First-principles data

transition-state theory on HSE06-D3(BJ)//r2SCAN+rVV10 with a CCSD(T) cluster correction predicts that the etch step (*Si)3SiCl + HF(g) → (*Si)3SiF + HCl(g) (HF replacing Cl) on (111)-oriented silicon in which every top surface atom carries one Cl atom (1.15 nm² surface cell) (remark: r2SCAN+rVV10 missed its lab check on barriers; a higher saddle may lie on the way) has a log base 10 of the number of barrier crossings per second per open site from the gas at 25 °C and 1 Torr of -24.0, a log base 10 of the number of barrier crossings per second per open site from the gas at 250 °C and 1 Torr of -12.5, a log base 10 of the number of barrier crossings per second per open site from the gas at 600 °C and 1 Torr of -6.3 and a decadic logarithm of the barrier-crossing rate constant in s⁻¹ from the adsorbed state at 25 °C of -17.2.
transition-state theory on HSE06-D3(BJ)//r2SCAN+rVV10 predicts that the etch step (*O)3Si(OH) + HF(g) → (*O)3SiF + H2O(g) (HF replacing OH) on α-quartz SiO2(10-10) with 7.6 vicinal silanols per nm² (1.31 nm² surface cell) (remark: r2SCAN+rVV10 missed its lab check on barriers) has a log base 10 of the number of barrier crossings per second per open site from the gas at 25 °C and 1 Torr of -9.3, a log base 10 of the number of barrier crossings per second per open site from the gas at 250 °C and 1 Torr of -4.4, a log base 10 of the number of barrier crossings per second per open site from the gas at 600 °C and 1 Torr of -1.8, a decadic logarithm of the barrier-crossing rate constant in s⁻¹ from the adsorbed state at 25 °C of -9.2, a decadic logarithm of the barrier-crossing rate constant in s⁻¹ from the adsorbed state at 250 °C of 0.1 and a decadic logarithm of the barrier-crossing rate constant in s⁻¹ from the adsorbed state at 600 °C of 5.0.